DFT results

O6SbSr2V [Pm] | PET-OMat-S (machine-learned potential) | Voigt–Reuss–Hill shear modulus: 32.28 GPa | isotropic Young's modulus in the Voigt–Reuss–Hill (VRH) scheme: 84.01 GPa | maximum zone-centre vibrational frequency of the computational cell: 790.1 cm⁻¹ | Poisson's ratio (Hill): 0.301 | polycrystalline longitudinal sound velocity: 4.992 km/s | transverse wave speed cT in a polycrystalline solid: 2.662 km/s